According to PBEsol ΔSCF on r2SCAN geometries, a Hf atom (bonded to 4 O at 1.91 to 2.59 Å and 1 N at 2.03 Å; 1.9 Å from the defect's centre; 3.4 Å into the amorphous HfO2 from the electrode's outer plane) at an O vacancy (2.2 Å into the amorphous HfO2 from the electrode's outer plane) in a stack of HfO2 (amorphous) contacted on both sides by TiN(001) (remark: atoms' shifts narrowly missed their lab check; one small model of the interface; the stack has a lower, rebuilt form; includes a wider rearrangement of the stack; atoms move off their sites; a final state screened by an electron from the metal, up to 1 eV under the poorly screened one; the oxide's binding energies are probably too high) has a Hf 4f BE shift vs. HfF4(g) (solid from EF, gas from E_vac) of -8.52 eV.